Calculated properties

Crystal  Symmetry  Functional  Remark  Result
BaNi$_{2}$BeGe  Pnma  r2SCAN+rVV10  -  magnetization M 0.00 Bohr magnetons per atom
NaMg$_{2}$NiH$_{5}$  I4/mcm  r2SCAN  -  volume 9.4 Å³/atom
K2NbO3(OH)  Cm  HSE06  -  calculated band-gap energy 3.09 eV
TmPdZn  Pnma  r2SCAN  -  theoretical density 10.10 g/cm3; total density of states (TDOS) at E$_{F}$ 0.41 per eV per atom
Tm2PtCu3  R-3m  r2SCAN  -  heat of formation -0.55 eV per atom
NiSnO$_{2}$(OH)$_{2}$  Fdd2  a study of an altermagnet's splitting in HSE06 (with r2SCAN+U's k-mesh correction)  from a coarse k-mesh  mean AM spin splitting at the HSE06 level 0.033 eV
ZrSi$_{2}$N$_{4}$  Imma  PBE  -  heat of formation -0.76 eV per atom
rubidium lead trichloride  Pnma  PBEsol  -  calculated band-gap energy 2.48 eV